Computed values

A (010) slab of lithium tetrachlorogallate (LiGaCl$_4$) (P2$_1$/c, no. 14) (Li termination above Cl) was studied in r²SCAN, where its outer atoms move out from slab middle (Li) equals -0.60 Å.
Within r²SCAN, YNi$_6$Si$_6$ (100) (P-4b2, no. 117) (a half-occupied layer of Y termination above Ni) is found to have a work function of 4.1 eV.
Rb$_3$TiF$_7$ (110) (P4/mbm, no. 127) (a half-occupied layer of Rb$_2$F$_2$ termination above Rb, from the bulk band edges) was studied in r²SCAN, where its electron affinity equals 2.4 eV.
The (Al$_{Ti}$–H$_{i}$) defect complex in rutile titanium dioxide (P4$_2$/mnm, no. 136) was studied in r²SCAN (remark: sensitive to the host's soft mode), where its binding energy (positive if they attract) (Al_Ti(-1) + H_i(+1) → Al_Ti–H_i(0)) equals 0.13 eV.
Ag$_2$SnTe$_3$ (010) (Imm2, no. 44) (AgTe termination above SnTe) was studied in r2SCAN+rVV10, where its work function equals 4.8 eV.
The point defect Au$_{i}$ in AuGaS$_2$ (Cc, no. 9) was studied in r2SCAN with HSE06 band edges, where its zero phonon line (hole capture at charge -1) equals 1.16 eV, its relaxation energy (hole capture at charge -1) equals 0.57 eV, its emission peak if radiative (hole capture at charge -1) equals 0.58 eV and its emission width at 300 K (hole capture at charge -1) equals 0.41 eV.
Within r2SCAN with HSE06 band edges, the point defect Ge$_{P}$ in Ag$_3$P$_{11}$ (Cm, no. 8) (on the 4b lattice site at 0.33, 0.28, 0.27) is found to have a transition level above valence band (0/-1) of 0.04 eV and a transition level below conduction band (0/-1) of 1.40 eV.
Within r2SCAN+rVV10 with HSE06 band edges, Al on Ga's site in Ga4AlSb5 (R3m) (site 3a at 0 0 0.2, in the growth that favours it most) is found to have a formation energy with Fermi level in mid gap of 0.03 eV.